Simulation summary

- O$_4$TiW (space group Cmmm), (100) facet, 13.4 Å film: PBE electronic density of states near the Fermi level (within about 0.2 eV) 0.543 states/eV per atom